Simulation summary

Task: estimate the DFT (PBEsol) result for W3Nb2 (Fmmm, #69) (+3% biaxial strain in the (001) plane, other dimensions held).
Answer: mean nearest-neighbor separation 2.778 Å, minimum first-shell coordination distance d_min of W 2.722 Å and longest W bond length in the first coordination shell 3.286 Å

Q: What does CHGNet 0.3.0 (machine-learned potential) give for ordered Ga0.25Al0.75As (Amm2, #38) (+3% uniaxial strain along [100], other dimensions held)?
A: The E(ε) − E(0) is 4.594 meV per atom and the longitudinal stress in uniaxial tension (+) or compression (−) is 2.046 GPa.

Q: What does RPBE give for Ta2NaKS6 (P4/mmm, #123) (remark: without LO-TO splitting)?
A: The highest optical phonon frequency at Γ is 412 cm^-1.

Task: estimate the DFT (PBEsol) result for WSnO5 (Amm2, #38) (+2% biaxial strain in the (010) plane).
Answer: lattice strain perpendicular to the (010) planes -1.056 %